DFT results

r2SCAN+D3(BJ) gives AsF5 in P63/mmc a theoretical density of 3.417 g/cm³ and an average nearest-neighbor distance of 1.698 angstrom.
PBE predicts that PtCuAl2 in P21 (+3.6% shear strain between [100] and [010]) has a DOS within ~0.2 eV of E_F of 0.254 states/eV per atom.
r2SCAN gives Tl2ClBr in P4/mmm (remark: doubtful) an electron effective mass of 0.25 m0.
PBE+D3(BJ) gives BiSn in Fm-3m (+2% uniaxial strain along [110], other dimensions held) (remark: doubtful: the k-mesh, or the interpolation on it, may be too coarse) a DOS within ~0.2 eV of E_F of 0.593 states/eV per atom and an average v_F of 12.65 10⁵ m/s.